Computed values

With r2SCAN+rVV10, we obtain for the reaction N-H* + GaMe3 → N-GaMe2* + CH4 (first ligand exchange) on GaN(10-10), with one NH2 on each top Ga and one H on each top N (0.99 nm² cell) a Ga–N distance for the bond formed in the reaction, in the product of 1.91 Å. With scalar-relativistic CCSD(T), we obtain for the Mn–Lu pair (neutral atoms, isolated) (head-on impact, CM-frame energies, lowest electronic state obtained) (remark: not checked against measurements) a r_min at 1 eV of 2.113 Å, a r_min at 30 eV of 1.277 Å, a r_min at 100 eV of 1.035 Å and a r_min at 300 eV of 0.832 Å. With r2SCAN+rVV10 with HSE06 band edges, we obtain for a cobalt interstitial defect in h-boron nitride (remark: a lower state may be missing) a zero-phonon energy for hole capture at a centre of charge 0 of 3.98 eV, a Franck-Condon shift d_FC for capture of a hole by a center of charge 0 of 0.91 eV, a mean energy of the phonons coupled to hole capture by a centre of charge 0 of 81 meV, a lower bound on the HR factor for hole capture at charge 0 of 11.2, a classical barrier height E_b for nonradiative h⁺ capture at q = 0 of 2.61 eV and a 300 K emission peak width (FWHM) for capture of a VBM hole by the 0 charge state of 0.66 eV. With RPBE//rev-vdW-DF2, we obtain for Al(N(CH3)2)F bound to the Al termination of RuAl(100) (remark: the same calculation in rev-vdW-DF2 missed its lab check) an E_form (ref. Al(s), CH4(g), NH3(g), HF(g), H2(g)) of 0.19 eV. Calculations on gas-phase negative ion formation via e⁻ + RuBr(CO)2 → Ru(CO)2 + Br⁻ with PBE0-D3(BJ)//ωB97X-D3(BJ) (remark: not checked against measurements) yield a thermochemical onset at 0 K of 0.25 eV. Calculations on adsorbed CHCHCHCHCH on N/Ti-terminated TiN(100) with rev-vdW-DF2 yield a shortest C–Ti bond length between adsorbate and surface of 2.11 Å, a shortest H–Ti bond length between adsorbate and surface of 1.99 Å and a longest intra-adsorbate C-C bond length of 1.44 Å. Calculations on *CH3C(CH2)(O)C(CH)CH2 + *O → *CH3C(CH)(O)C(CH)CH2 + *OH on Ru(10-11) with rev-vdW-DF2 (remark: this method missed its lab check) yield an activation energy relative to the separately adsorbed reactants of 1.56 eV. With r2SCAN (VASP), we obtain for substitutional As on the Ga site at the (111) intrinsic stacking fault in gallium arsenide [F-43m] (net charge 0 e) a net atomic charge of As from Bader analysis, site nearest the fault plane of 0.2 e, a nearest-neighbor As–As distance at the site closest to the fault plane of 2.604 Å, a distance of the As atom from its nominal position when occupying the site nearest the fault plane of 0.02 Å, an arsenic Bader net charge away from the fault (bulk-like site) of 0.2 e, a shortest As–As neighbour distance d_min at a site remote from the fault of 2.596 Å and an As off-site displacement (far from the fault plane) of 0.00 Å.